DFT results

Na3AgBr4 [Pm-3m] (element: Ag, at: R) was studied in r2SCAN, harmonic, where its 1D u_rms(Ag) at 298 K (r2SCAN) equals 0.182 Å.